First-principles data

Q: What does PBEsol give for InCu7O4 (#10) (under uniaxial strain of +2% in the [001] direction)?
A: The unit cell dimension a is 4.226 angstrom, the b-axis lattice constant is 5.726 angstrom, the crystallographic density Dx is 6.259 g/cc, the mean nearest-neighbor separation is 1.893 angstrom, the shortest Cu–neighbor distance in the first coordination shell is 1.830 angstrom and the longest center-to-vertex distance in the Cu coordination polyhedron is 1.872 angstrom.